Computed values

We ran DFT (r2SCAN) on Cu3YTe3 (R-3) and found that its elastic modulus c15 is -2.8 GPa.